Calculated properties

gaseous GaCl2(OMe)⁺, doublet, cation of: dichloro(methoxo)gallium / ωB97X-D3(BJ) / charge on the Ga atom from Hirshfeld population analysis (HPA): 0.70 e / Hirshfeld charge per Cl atom: -0.04 e / methoxy group Hirshfeld charge q(OMe): 0.39 e / Hirshfeld Nα − Nβ for the Ga atom: 0.01 / Hirshfeld atomic spin population of each Cl: 0.01 / sum of Hirshfeld atomic spin populations over the methoxo ligand: 0.97